First-principles data

Task: estimate the DFT (r2SCAN) result for RhAu8 (I4/mmm, No. 139).
Answer: atomic volume 17.1 Å^3/atom

Task: estimate the r2SCAN+rVV10 result for C8H11CdN9O10 (P-1).
Answer: atomic volume 9.0 Å^3/atom

Q: What does r2SCAN+rVV10 give for In4Sn3Bi2 (C2/m, No. 12)?
A: The atomic volume is 28.5 Å^3/atom.

Task: estimate the DFT (r2SCAN) result for Zr5Al3 (I4/mcm).
Answer: atomic volume 20.7 Å^3/atom